Computed values

Crystal; Symmetry; Case; Method; Density of states within about 0.2 eV of the Fermi level [states/eV per atom]; Mean Fermi velocity [10⁵ m/s]
CuPdNiSn; F-43m; -; GGA-PBEsol; 0.502; 6.953
TaCu; R-3m; +2.25% biaxial strain in the (0001) plane; LAK; 0.638; 5.295